Computed values

| crystal | space group | functional | magnetic moment [μ_B/atom] |
|---|---|---|---|
| Ca2La2MgTi3O12 | P1 | HSE | 0.00 |
| InAl2Sb3 | Cc | r2SCAN+rVV10 | 0.00 |
| trigonal Al4Fe3Tc2 | P-3m1, no. 164 | r²SCAN | 0.40 |
| orthorhombic Ac3Cu | Cmcm, no. 63 | r²SCAN | 0.00 |